With r²SCAN, we obtain for RuAl (space group Pm-3m) (in shear on (001) along [100], other stresses relaxed) (remark: past the first instability in r2SCAN) a lowest phonon frequency on a small supercell's q-grid at shear strain γ = 17.5% (zone-center acoustic modes omitted, negative for an unstable mode) of -1.40 THz, a lowest phonon frequency on a small supercell's q-grid at shear strain γ = 21% (zone-center acoustic modes omitted, negative for an unstable mode) of -2.95 THz and a lowest phonon frequency on a small supercell's q-grid at shear strain γ = 24.5% (zone-center acoustic modes omitted, negative for an unstable mode) of -3.58 THz.
With r²SCAN, we obtain for TaN (space group P-6m2) (WC-type structure, under a constant hydrostatic pressure of 8 GPa, in tension along [0001], other stresses relaxed, stress and strain counted from the hydrostatic state) (remark: past the first instability in r2SCAN) a minimum phonon frequency over q-points commensurate with a small supercell at a tensile strain of 17.5% (excluding acoustic modes at Γ, imaginary given as negative) of -5.13 THz and a minimum phonon frequency over q-points commensurate with a small supercell at a tensile strain of 27.5% (excluding acoustic modes at Γ, imaginary given as negative) of -13.96 THz.
Calculations on tetragonal tungsten disilicide (space group I4/mmm) (C11b structure, under a constant hydrostatic tension of 2 GPa, in tension along [001], other stresses relaxed, stress and strain counted from the hydrostatic state) with r²SCAN yield a minimum phonon frequency over q-points commensurate with a small supercell at a tensile strain of 7.5% (excluding acoustic modes at Γ, imaginary given as negative) of 2.15 THz.
Calculations on rhombohedral lithium tantalate (space group R3c) (LiNbO3-type structure, in shear on (11-20) along [1-100], other stresses relaxed) with r²SCAN yield a lowest zone-center optical phonon frequency at 10.5% shear strain (negative if imaginary) of 4.22 THz and a lowest zone-center optical phonon frequency at 14% shear strain (negative if imaginary) of 3.61 THz.
With r²SCAN, we obtain for Mo (space group Im-3m) (under a constant hydrostatic tension of 2 GPa, in tension along [111], other stresses relaxed, stress and strain counted from the hydrostatic state) (remark: past the first instability in r2SCAN) a minimum phonon frequency over q-points commensurate with a small supercell at a tensile strain of 22.5% (excluding acoustic modes at Γ, imaginary given as negative) of -0.92 THz.
With r2SCAN+rVV10, we obtain for C (space group P63/mmc) (graphitic structure, in shear on (0001) along [1-100], other stresses relaxed) a lowest phonon frequency on a small supercell's q-grid at shear strain γ = 6.1% (zone-center acoustic modes omitted, negative for an unstable mode) of 1.17 THz.
With r²SCAN, we obtain for LiNbO3 (space group R3c) (LiNbO3-type structure, in shear on (0001) along [-1100], other stresses relaxed) a lowest phonon frequency on a small supercell's q-grid at shear strain γ = 17.5% (zone-center acoustic modes omitted, negative for an unstable mode) of 2.74 THz.
Calculations on cubic titanium nitride (space group Fm-3m) (in hydrostatic tension) with r²SCAN (remark: run without spin, though a magnetic state lies lower at the highest stress; past the first instability in r2SCAN) yield a lowest vibrational frequency of a small supercell at 6% average linear strain (rigid translations removed, imaginary shown as negative) of -2.12 THz, a lowest vibrational frequency of a small supercell at 8% average linear strain (rigid translations removed, imaginary shown as negative) of -3.25 THz and a lowest vibrational frequency of a small supercell at 14% average linear strain (rigid translations removed, imaginary shown as negative) of -7.30 THz.
Calculations on cubic aluminum (space group Fm-3m) (in compression along [110], other stresses relaxed) with r²SCAN (remark: past the first instability in r2SCAN) yield a lowest phonon frequency at 14% compressive strain (small-supercell wavevectors, translational modes excluded, negative if imaginary) of -2.06 THz, a lowest phonon frequency at 16% compressive strain (small-supercell wavevectors, translational modes excluded, negative if imaginary) of -3.60 THz and a lowest phonon frequency at 25% compressive strain (small-supercell wavevectors, translational modes excluded, negative if imaginary) of -8.84 THz.
Calculations on Nb (space group Im-3m) (in shear on (110) along [1-11], other stresses relaxed) with r²SCAN (remark: the structure may change to another form before the highest stress) yield a lowest phonon frequency on a small supercell's q-grid at shear strain γ = 21% (zone-center acoustic modes omitted, negative for an unstable mode) of 1.08 THz.
With r²SCAN, we obtain for cubic nickel monoaluminide (space group Pm-3m) (under a constant hydrostatic pressure of 4 GPa, in tension along [111], other stresses relaxed, stress and strain counted from the hydrostatic state) (remark: past the first instability in r2SCAN) a minimum phonon frequency over q-points commensurate with a small supercell at a tensile strain of 15% (excluding acoustic modes at Γ, imaginary given as negative) of -1.08 THz, a minimum phonon frequency over q-points commensurate with a small supercell at a tensile strain of 17.5% (excluding acoustic modes at Γ, imaginary given as negative) of -1.69 THz and a minimum phonon frequency over q-points commensurate with a small supercell at a tensile strain of 20% (excluding acoustic modes at Γ, imaginary given as negative) of -1.98 THz.
With r²SCAN, we obtain for cubic tantalum (space group Im-3m) (in shear on (110) along [1-10], other stresses relaxed) a lowest phonon frequency on a small supercell's q-grid at shear strain γ = 9.6% (zone-center acoustic modes omitted, negative for an unstable mode) of 1.57 THz.
With r²SCAN, we obtain for SiO2 (space group P3121) (α-quartz structure, in tension along [2-1-10], other stresses relaxed) (remark: past the first instability in r2SCAN) a minimum phonon frequency over q-points commensurate with a small supercell at a tensile strain of 35% (excluding acoustic modes at Γ, imaginary given as negative) of -2.03 THz.
With r²SCAN, we obtain for cubic silicon (space group Fd-3m) (under a constant hydrostatic tension of 2 GPa, in tension along [111], other stresses relaxed, stress and strain counted from the hydrostatic state) a minimum phonon frequency over q-points commensurate with a small supercell at a tensile strain of 15% (excluding acoustic modes at Γ, imaginary given as negative) of 4.21 THz.
Calculations on cubic silver (space group Fm-3m) (in tension along [110], other stresses relaxed) with r²SCAN yield a minimum phonon frequency over q-points commensurate with a small supercell at a tensile strain of 6.2% (excluding acoustic modes at Γ, imaginary given as negative) of 1.07 THz.
Calculations on hexagonal silicon carbide (space group P6_3mc) (4H polytype, in tension along [2-1-13], other stresses relaxed) with r²SCAN yield a minimum phonon frequency over q-points commensurate with a small supercell at a tensile strain of 15% (excluding acoustic modes at Γ, imaginary given as negative) of 5.09 THz.